First-principles data

bare W(110), isopropoxodimethylaluminium adsorbed on a full inhibitor layer of bis(dimethylamino)dimethylsilane (bound by SiMe2(NMe2)2 → SiC4H12N* + C2H6N*; 1.3 per nm²), 1.48 nm² cell by r²SCAN+rVV10 -> shortest aluminum–carbon distance, from the molecule to an inhibitor 2.66 angstrom, z-position of the precursor Al relative to the top heavy atom of the undisturbed layer 2.2 angstrom, adsorbate net charge from Bader analysis -0.02 e